Simulation summary

With DFT-HSE06, we obtain for BaVO₃ (#65) a theoretical band gap of 0.00 eV. Calculations on C18H10S4 (P-1) (at 6 GPa) with r2SCAN+D3(BJ) yield a V/N of 9.5 Å3/atom. With BLYP, we obtain for Pd₉InSn₂ (#123) a density of electronic states g(E) within roughly 0.4 eV on either side of the Fermi level of 0.616 states/eV per atom. Calculations on TiVS₂Se₂ (#164) with rVV10 yield a net magnetization of 0.13 μ_B/atom. With N12, we obtain for TaMo₃Ru₁₀Co₂ (#139) (at 7.5 GPa) a V/N of 13.3 Å3/atom. Calculations on HfZrIr₂Co₂In₂ (#115) (-1.6% biaxial strain in the (001) plane) with DFT-PBEsol yield a density of electronic states g(E) within roughly 0.2 eV on either side of the Fermi level of 0.483 states/eV per atom, a spin polarisation near the Fermi level of 29.31 %, a maximum atom-resolved spin moment of 0.898 μB, a magnetocrystalline anisotropy per atom (positive favours an easy axis over an easy plane) of -0.086 meV atom⁻¹, a Ku of -0.873 MJ/m³ and an orbital contribution to the magnetic moment of the most magnetic element of 0.019 μB. With DFT-HSE06, we obtain for PdAl₂ (#225) (-1% biaxial strain in the (110) plane) a theoretical band gap of 0.00 eV. With PET-OMat-S (machine-learned potential), we obtain for MgTi₃Ru₄ (#166) (+2% biaxial strain in the (0001) plane, other dimensions held) a strain-induced change in total energy of 14.14 meV atom⁻¹ and a mean in-plane stress σ∥ (positive = tensile) of 7.356 GPa.